DFT results

Calculations on K on Si's site in zinc-blende GeSi (F-43m) with HSE06 hybrid DFT (remark: this charge state isn't settled) yield a distance from the K atom to its nearest neighbour, Ge (charge -2) of 2.94 Å and a displacement of the K atom from the lattice site (charge -2) of 1.35 Å.